amorphous InGaZnO₄ with a low mass density of 5.24 g cm⁻³, O atom (bonded to 2 In, 1 Ga and 1 Zn at 1.93 to 2.33 Å), defect-free, quenched sample 7
functional: LAK on r2SCAN geometries
remark: such values missed their lab check; a learned potential made the glass; the sign means little, as η is near 1
electric quadrupole coupling constant C_Q of the O-17 nucleus: -2.17 MHz